{"formula": "CuP", "sg": "Cmcm, orthorhombic", "xc": "DFT-r2SCAN", "mean net atomic charge of Cu from Bader analysis [e]": 0.26, "mean net atomic charge of P from Bader analysis [e]": -0.26}
{"formula": "RaAm(PO4)2", "sg": "C2/c, monoclinic", "xc": "DFT-r2SCAN", "mean net atomic charge of Ra from Bader analysis [e]": 1.76, "mean net atomic charge of Am from Bader analysis [e]": 2.51, "mean net atomic charge of P from Bader analysis [e]": 3.87, "mean net atomic charge of O from Bader analysis [e]": -1.50}
{"formula": "Sc4Bi3", "sg": "I-43d, cubic", "xc": "r2SCAN+rVV10", "mean net atomic charge of Sc from Bader analysis [e]": 1.35, "mean net atomic charge of Bi from Bader analysis [e]": -1.80}
{"formula": "La2Ni4In3", "sg": "Cmce, orthorhombic", "xc": "DFT-r2SCAN", "mean net atomic charge of La from Bader analysis [e]": 1.29, "mean net atomic charge of Ni from Bader analysis [e]": -0.59, "mean net atomic charge of In from Bader analysis [e]": -0.07}
{"formula": "La2Ni5Zn5", "sg": "Pmmm, orthorhombic", "xc": "DFT-r2SCAN", "mean net atomic charge of La from Bader analysis [e]": 1.45, "mean net atomic charge of Ni from Bader analysis [e]": -0.45, "mean net atomic charge of Zn from Bader analysis [e]": -0.13}
{"formula": "La2CuRhO6", "sg": "P2_1/m, monoclinic", "xc": "r2SCAN+U", "mean net atomic charge of La from Bader analysis [e]": 2.16, "mean net atomic charge of Cu from Bader analysis [e]": 1.17, "mean net atomic charge of Rh from Bader analysis [e]": 1.57, "mean net atomic charge of O from Bader analysis [e]": -1.18}
{"formula": "NaBiCdO4", "sg": "Imma, orthorhombic", "xc": "DFT-r2SCAN", "mean net atomic charge of Na from Bader analysis [e]": 0.89, "mean net atomic charge of Bi from Bader analysis [e]": 2.52, "mean net atomic charge of Cd from Bader analysis [e]": 1.30, "mean net atomic charge of O from Bader analysis [e]": -1.18}
{"formula": "C12H18CuN4O4", "sg": "P2_1, monoclinic", "xc": "r2SCAN+rVV10", "mean net atomic charge of N from Bader analysis [e]": -1.23, "mean net atomic charge of H from Bader analysis [e]": 0.23, "mean net atomic charge of Cu from Bader analysis [e]": 1.08, "mean net atomic charge of C from Bader analysis [e]": 0.40, "mean net atomic charge of O from Bader analysis [e]": -1.27}
{"formula": "CaSnB", "sg": "P-6m2, hexagonal", "xc": "DFT-r2SCAN", "mean net atomic charge of Ca from Bader analysis [e]": 1.34, "mean net atomic charge of Sn from Bader analysis [e]": -0.30, "mean net atomic charge of B from Bader analysis [e]": -1.04}
{"formula": "palladium disulfide", "sg": "Pnnm, orthorhombic", "xc": "DFT-r2SCAN", "mean net atomic charge of Pd from Bader analysis [e]": 0.40, "mean net atomic charge of S from Bader analysis [e]": -0.20}
{"formula": "Zr3Co2NiAl3", "sg": "P-62m", "xc": "DFT-r2SCAN", "mean net atomic charge of Zr from Bader analysis [e]": 1.43, "mean net atomic charge of Co from Bader analysis [e]": -1.93, "mean net atomic charge of Ni from Bader analysis [e]": -3.01, "mean net atomic charge of Al from Bader analysis [e]": 0.86}
{"formula": "Rb2Al2As2O7", "sg": "P-3m1, trigonal", "xc": "DFT-r2SCAN", "mean net atomic charge of Rb from Bader analysis [e]": 0.87, "mean net atomic charge of Al from Bader analysis [e]": 2.57, "mean net atomic charge of As from Bader analysis [e]": 1.76, "mean net atomic charge of O from Bader analysis [e]": -1.49}
{"formula": "Ca2Co7", "sg": "R-3m", "xc": "DFT-r2SCAN", "mean net atomic charge of Ca from Bader analysis [e]": 1.29, "mean net atomic charge of Co from Bader analysis [e]": -0.37}
{"formula": "perovskite lanthanum scandate", "xc": "DFT-r2SCAN", "mean net atomic charge of La from Bader analysis [e]": 2.13, "mean net atomic charge of Sc from Bader analysis [e]": 2.07, "mean net atomic charge of O from Bader analysis [e]": -1.40}
{"formula": "NiFe2I8", "sg": "C2/m, monoclinic", "xc": "r2SCAN+U+rVV10", "mean net atomic charge of Ni from Bader analysis [e]": 0.80, "mean net atomic charge of Fe from Bader analysis [e]": 1.13, "mean net atomic charge of I from Bader analysis [e]": -0.38}
{"formula": "C9H9N3O6", "sg": "P-1", "xc": "r2SCAN+rVV10", "mean net atomic charge of C from Bader analysis [e]": 0.78, "mean net atomic charge of H from Bader analysis [e]": 0.11, "mean net atomic charge of O from Bader analysis [e]": -0.95, "mean net atomic charge of N from Bader analysis [e]": -0.75}
{"formula": "BiGaTeO6", "sg": "P-31c", "xc": "DFT-r2SCAN", "mean net atomic charge of Bi from Bader analysis [e]": 2.13, "mean net atomic charge of Ga from Bader analysis [e]": 2.02, "mean net atomic charge of Te from Bader analysis [e]": 3.42, "mean net atomic charge of O from Bader analysis [e]": -1.26}
{"formula": "Na4Pu3HfTe8", "sg": "R-3m, rhombohedral", "xc": "r2SCAN+rVV10", "mean net atomic charge of Na from Bader analysis [e]": 0.85, "mean net atomic charge of Pu from Bader analysis [e]": 1.53, "mean net atomic charge of Hf from Bader analysis [e]": 1.88, "mean net atomic charge of Te from Bader analysis [e]": -1.23}
{"formula": "CrTa2O5N", "sg": "Cm, monoclinic", "xc": "r2SCAN+U", "mean net atomic charge of Cr from Bader analysis [e]": 1.89, "mean net atomic charge of Ta from Bader analysis [e]": 2.96, "mean net atomic charge of O from Bader analysis [e]": -1.27, "mean net atomic charge of N from Bader analysis [e]": -1.49}
{"formula": "zinc germanium arsenide", "sg": "P-4m2, tetragonal", "xc": "DFT-r2SCAN", "mean net atomic charge of Zn from Bader analysis [e]": 0.56, "mean net atomic charge of Ge from Bader analysis [e]": 0.53, "mean net atomic charge of As from Bader analysis [e]": -0.54}
{"formula": "C15H15ClN2O3", "sg": "P-1", "xc": "r2SCAN+rVV10", "mean net atomic charge of C from Bader analysis [e]": 0.36, "mean net atomic charge of H from Bader analysis [e]": 0.07, "mean net atomic charge of O from Bader analysis [e]": -1.22, "mean net atomic charge of N from Bader analysis [e]": -1.30, "mean net atomic charge of Cl from Bader analysis [e]": -0.23}
{"formula": "Ru2Zn2Ge", "sg": "P4/mbm, tetragonal", "xc": "DFT-r2SCAN", "mean net atomic charge of Ru from Bader analysis [e]": -0.46, "mean net atomic charge of Zn from Bader analysis [e]": 0.35, "mean net atomic charge of Ge from Bader analysis [e]": 0.23}
{"formula": "CuMnIn2Te4", "sg": "I-42m, tetragonal", "xc": "r2SCAN+rVV10", "mean net atomic charge of Cu from Bader analysis [e]": 0.24, "mean net atomic charge of Mn from Bader analysis [e]": 0.88, "mean net atomic charge of In from Bader analysis [e]": 0.72, "mean net atomic charge of Te from Bader analysis [e]": -0.64}
{"formula": "Sc4SeS5", "sg": "C2/m, monoclinic", "xc": "DFT-r2SCAN", "mean net atomic charge of Sc from Bader analysis [e]": 1.86, "mean net atomic charge of Se from Bader analysis [e]": -1.28, "mean net atomic charge of S from Bader analysis [e]": -1.23}